DFT results

r²SCAN run on Ba1 Pt1 Zn2 (space group R-3m) finished: resistivity times mean free path along worst axis = 44.3 ×10⁻¹⁶ Ω m²
r²SCAN+U run on FeVO4 (space group I-4) finished: mean spins with what they induce (Fe) = 5 μB
r²SCAN run on C1 P1 Ru2 Sm1 (space group Cmcm) finished: resistivity times mean free path along worst axis = 43.5 ×10⁻¹⁶ Ω m²
r²SCAN run on CaAg (space group Cmcm) finished: absorption of a small sphere in water (400 to 700 nm) = 42 μm²/μm³, absorption of a small sphere in water (700 to 1350 nm) = 5.8 μm²/μm³
r²SCAN+rVV10 run on Sr4PdBi2Sb2 (space group C2/m) finished: absorption of a small sphere in water (400 to 700 nm) = 15 μm²/μm³, absorption of a small sphere in water (700 to 1350 nm) = 2.2 μm²/μm³
r²SCAN run on Ag5 Al1 (space group P2/m) finished: energy of formation = -0.02 eV per atom
r²SCAN run on Pd5 Si1 Sn1 (space group P4/mmm) finished: energy of formation = -0.61 eV per atom
HSE run on C20H36N2O4 (space group P-1) finished: computed least direct gap = 4.79 eV, computed band gap with spin-orbit coupling = 4.79 eV
r²SCAN+rVV10 run on C8H8N2O2S4Zn (space group P-1) finished: field gradient Vzz (Zn) = -6.50 ×10²¹ V/m², field gradient's asymmetry (Zn) = 0.23, quadrupole coupling size (Zn) = 19.2 MHz, highest NQR line (Zn) = 5.69 MHz
r²SCAN run on Fe1 La1 Sc3 (space group Pm-3m) finished: volume = 24.7 Å³ per atom
r²SCAN run on Mn1 N3 Np2 (space group Immm) finished: site moments (Mn) = -2.49 μB, site moments (Np) = 2.86 μB
r²SCAN run on Cu4 Ge4 Sc1 Y2 (space group Immm) finished: absorption of a small sphere in water (400 to 700 nm) = 12 μm²/μm³, absorption of a small sphere in water (700 to 1350 nm) = 5.0 μm²/μm³
r²SCAN run on Y6As3PSe2 (space group C2/m) finished: elastic constant (C11) = 188 GPa, elastic constant (C12) = 29.0 GPa, elastic constant (C13) = 32.9 GPa, elastic constant (C22) = 157 GPa, elastic constant (C23) = 67.3 GPa, elastic constant (C33) = 150 GPa
r²SCAN run on Ac2 Ir1 Mg1 O6 (space group P2_1/c) finished: field gradient Vzz (Mg) = 0.47 ×10²¹ V/m², field gradient's asymmetry (Mg) = 0.74, quadrupole coupling size (Mg) = 2.28 MHz, highest NQR line (Mg) = 0.629 MHz, field gradient Vzz (Ac) = -13.6 ×10²¹ V/m², field gradient's asymmetry (Ac) = 0.44
r²SCAN run on Li3Ca2PaS6 (space group C2/m) finished: elastic constant (C11) = 94.3 GPa, elastic constant (C12) = 27.9 GPa, elastic constant (C13) = 20.2 GPa, elastic constant (C22) = 82.6 GPa, elastic constant (C23) = 16.1 GPa, elastic constant (C33) = 66.4 GPa
r²SCAN run on Ga16 Ir3 Y4 (space group P4/mmm) finished: electrons per atom (filled shells, Y 4d) = 2.3, band centre from the Fermi level (filled shells, Y 4d) = -2.85 eV, electrons per atom (filled shells, Ir 5d) = 8.0, band centre from the Fermi level (filled shells, Ir 5d) = -3.23 eV, electrons per atom (filled shells, Ga 4s) = 1.0, band centre from the Fermi level (filled shells, Ga 4s) = -6.73 eV